Calculated properties

| Compound | Space group | Functional | Remark | Highest phonon wavenumber at q = 0 (without LO–TO splitting) [cm-1] |
|---|---|---|---|---|
| Sn4GeSe5 | R-3m | GGA-PBEsol | without LO-TO splitting | 165 |
| MgPd3Ag2 | P-3m1 | r²SCAN | without LO-TO splitting | 244 |